Computed values

According to PBEsol rigid separation, TiN on 1.8 nm HfO2 and 0.7 nm SiO2, cap plane with 1 Ti, oxygen plane with 2 N has a work of separation of 6.41 J/m². At the DFT (PBE) level, the WC electrode on the HfO2/SiO2 bilayer (2.4 nm/0.7 nm) with 2 N at the O plane and 1 Sc at the cap plane shows a work of separation of 6.29 J/m².